DFT results

r2SCAN meta-GGA gives a neutral Hf vacancy in Hf₃Al₃C₅ in P6₃/mmc (4f position, fractional coordinates 1/3, 2/3, 0.59, hafnium-rich environment) an unrelaxed defect formation energy of 7.98 eV.
r²SCAN with HSE06 band edges gives Cl on O's site in YBS3O12 in C2/c (site 8f at 0.15 0.15 0.32, in the growth that favours it most) (remark: further charges may be stable) a defect formation energy at mid-gap of 2.38 eV.
r2SCAN meta-GGA gives a neutral O vacancy in weberite-type La₃TaO₇ in Cmcm (Wyck. 16h, x/a = 0.12, y/b = 0.32, z/c = 0.53, O-rich chemical potentials) an unrelaxed defect formation energy of 6.90 eV and a Δμ_tot of 0.0 Bohr magnetons.
r²SCAN+U gives a neutral O vacancy in CoAs₂O₆ in P-31m (O-rich conditions) a Δμ_tot of 0.0 Bohr magnetons.
r2SCAN meta-GGA predicts that a chemically disordered alloy of Mo₃.₇₅V₁.₂₅Si₃ in I4/mcm has a mixing enthalpy of -15.4 meV per atom, a ΔH_mix/[x(1 − x)] of -0.132 eV per shared site, a calculated density of 7.59 g/cm^3 and a unit-cell volume increase over the Vegard value of 0.2 %.
r²SCAN+rVV10 predicts that the (100) facet of ZnC₄N₂S₄O₈F₁₂ in P2₁/c (F termination above F, from the bulk band edges) has a VBM depth below vacuum of 8.5 eV.
r²SCAN+rVV10 with HSE06 band edges gives Mg vacancy in MgCdTe2 in P3m1 (in the growth that favours it most) a defect formation energy at mid-gap of 1.33 eV.
r2SCAN meta-GGA gives an excess electron self-trapped as a small polaron in Ti₃W(PO₄)₆ in R3 an E_ST of 0.80 eV, a trap level below the conduction band edge of 1.64 eV and a strain energy of the distorted lattice of 0.84 eV.
r2SCAN meta-GGA gives the (102) surface of tetragonal Ba2YCu3O6 in P4/mmm (ending in O over CuO (out of CuO2) and Ba and, on the other side, ending in O (out of CuO2) over Y) an average surface energy of the two slab faces of 1.06 J m-2 and a mean tensile surface stress τ (in-plane average) of 0.5 N/m.
r²SCAN with HSE06 band edges predicts that As incorporated on the S sublattice in Ag₄P₂S₇ in C2/c (atomic position 4e: 0, -0.0, 0.25) has a donor level (+1/0) above E_v of 0.45 eV, a donor level (+1/0) below E_c of 2.45 eV, an acceptor level (0/-1) above E_v of 1.15 eV and an acceptor level (0/-1) below E_c of 1.75 eV.
r²SCAN with HSE06 band edges gives a Zn vacancy in MgZn₂(AsO₄)₂ in P2₁/c (remark: further charges may be stable) a 300 K emission peak width (FWHM) for capture of a CBM electron by the -1 charge state of 0.75 eV.
PBE0 predicts that La on Hf's site next to Si on Hf's site in HfZrO4 in Pc (an ordered alloy) (remark: La_Hf–Si_Hf(-1) can rearrange into a lower defect; some electrons of La_Hf–Si_Hf(-3) may be the host's own) has a transition level (-1/-3) above E_v of 5.64 eV.